We ran PBEsol on zirconium mononitride (No. 194) (-1.5% biaxial strain in the (0001) plane) and found that its lowest optical phonon at the zone centre (negative if imaginary) is 185.8 cm⁻¹. When Th3Si2 (P4/mbm) (-1% biaxial strain in the (100) plane) is calculated with SevenNet-l3i5 (machine-learned potential), the lowest optical phonon at the zone centre (negative if imaginary) is 55.31 cm⁻¹.